tetragonal BaNiIrSi₂ (I4̄m2, #119); PBEsol; lowest q = 0 optical phonon frequency ν_opt (minus sign if imaginary): 99.47 cm-1
Sr2CoH5 (I4mm); MACE-MPA-0 (machine-learned potential); lowest q = 0 optical phonon frequency ν_opt (minus sign if imaginary): 129.6 cm-1
Pt5Al6 (Immm); MACE-MPA-0 (machine-learned potential); lowest q = 0 optical phonon frequency ν_opt (minus sign if imaginary): 25.70 cm-1
trigonal In₂Al₄As₅Bi (P3m1, #156); PET-MAD-S 1.6 (machine-learned potential); lowest q = 0 optical phonon frequency ν_opt (minus sign if imaginary): 30.48 cm-1
tetragonal Nd₂MnRePb₂ (P4̄m2, #115); PET-OMat-S (machine-learned potential); lowest q = 0 optical phonon frequency ν_opt (minus sign if imaginary): 31.65 cm-1
orthorhombic RbCaClBr₂ (Cmcm, #63); PET-MAD-S 1.6 (machine-learned potential); lowest q = 0 optical phonon frequency ν_opt (minus sign if imaginary): 44.50 cm-1
Ba2HfBiO6 (P-1); MACE-MPA-0 (machine-learned potential) (remark: doubtful); lowest q = 0 optical phonon frequency ν_opt (minus sign if imaginary): 32.87 cm-1
monoclinic TiSeS₄ (P2/m, #10); PET-OMAD-S+D3(BJ) (machine-learned potential) (remark: doubtful: it relaxed to a cell whose proportions differ from the given one's by over 8%); lowest q = 0 optical phonon frequency ν_opt (minus sign if imaginary): 69.58 cm-1
tetragonal Ti₂FeNi₉ (P4/mmm, #123); MACE-MPA-0 (machine-learned potential); lowest q = 0 optical phonon frequency ν_opt (minus sign if imaginary): 110.4 cm-1
orthorhombic Ag₂MgSiS₄ (Pmn2₁, #31); PET-OMAD-S (machine-learned potential); lowest q = 0 optical phonon frequency ν_opt (minus sign if imaginary): 34.27 cm-1
monoclinic CdHfNbC (P2/m, #10); PBEsol; lowest q = 0 optical phonon frequency ν_opt (minus sign if imaginary): 62.41 cm-1
tetragonal TiW₂Al₂ (P4/mbm, #127); HSE12; lowest q = 0 optical phonon frequency ν_opt (minus sign if imaginary): 74.78 cm-1
rhombohedral NaNCO (R3m, #160), biaxial ε∥ = +2.4%, (0001) plane; PBEsol; lowest q = 0 optical phonon frequency ν_opt (minus sign if imaginary): 108.7 cm-1; orientationally averaged electronic relative permittivity εr,∞: 2.171; directionally averaged long-wavelength refractive index: 1.474; birefringence (ne − no): 0.262 [measured: unstrained NaNCO (F5_1 type, R3m): refractive index 1.627 (at 589 nm, along c)]
CaCu2AsSb (P3m1); optPBE-vdW; lowest q = 0 optical phonon frequency ν_opt (minus sign if imaginary): 60.83 cm-1
monoclinic CCl₃F₃Si (C2/m, #12); r²SCAN+D3(BJ); lowest q = 0 optical phonon frequency ν_opt (minus sign if imaginary): 21.27 cm-1
rhombohedral Mg₂ScN (R3̄m, #166); PBEsol; lowest q = 0 optical phonon frequency ν_opt (minus sign if imaginary): 59.35 cm-1